Calculated properties

Crystal, Space group, Functional, Energy of mixing from HfO2 and TiO2 in the C2/m structure [meV/atom]
Ti2HfO6, C2, LDA+U, 12.03